Calculated properties

An O atom (bonded to 1 In, 1 Ga and 1 Zn; 3.90 Å from the defect) at an O vacancy (charge 0; the missing O was bonded to 1 In and 2 Zn; nearest metals Zn at 1.7 Å, Zn at 1.7 Å, In at 2.5 Å, Ga at 3.6 Å and Zn at 3.6 Å) in amorphous InGaZnO4 (cooled at 270 K/ps) was studied in HSE06 on r2SCAN geometries (remark: such values missed their lab check; a learned potential made the glass), where its ¹⁷O quadrupole coupling constant (C_Q) equals 3.48 MHz.
Within r2SCAN+rVV10, one CO molecule in densified a-SiO$_2$ (energetically preferred site in one glass model, centered 2.99 Å from the nearest atom of the unperturbed network, closest approach O–O at 2.91 Å, guest at rest) (remark: the glass is a bond-switching model) is found to have a rigid-host harmonic ω$_{max}$ of the guest of 2200 cm-1, a 2nd highest harmonic vibrational wavenumber of the guest in the rigid glass of 190 cm-1, a rigid-host harmonic frequency ω of guest mode 3 (in descending order of frequency) of 130 cm-1, an ω$_{harm}$ of the guest (4th highest mode, fixed host) of 120 cm-1, an ω$_{harm}$ of the guest (5th highest mode, fixed host) of 110 cm-1 and an ω$_{harm}$ of the guest (6th highest mode, fixed host) of 100 cm-1.
La3Pd4Ge4 in Immm (r2SCAN structure, axes a < b < c) was studied in r2SCAN + SOC + Boltzmann transport with a constant relaxation time (remark: the same calculation in r2SCAN missed its lab check on Hall coefficients for a constant mean free path; so anisotropic that a polycrystal's value can lie far from the mean), where its ordinary R$_H$ (B ∥ a, B → 0, 295 K) equals 4.64 ×10⁻¹⁰ m³/C, its ordinary Hall effect (OHE) coefficient in a weak b-axis magnetic field at 295 K (negative for electrons) equals 3.39 ×10⁻¹⁰ m³/C, its ordinary Hall resistivity per unit field ρ$_H$/B at 295 K for weak B along c (negative for electron-like conduction) equals -1.47 ×10⁻¹⁰ m³/C and its 295 K ordinary Hall coeff. (low field, avg. over directions, − for electrons, + for holes) equals 2.19 ×10⁻¹⁰ m³/C.
the Σ29 (730)[001] symmetric tilt grain boundary in rock-salt TiN was studied in PBEsol + Landauer transport (remark: the same calculation in r2SCAN missed its lab check on pure metals' clean boundaries), where its RA product equals 1.59 fΩ m², its R̄ equals 65.7 % and its Landauer–Büttiker conductance per unit area equals 0.4139 ×10¹⁵ S/m².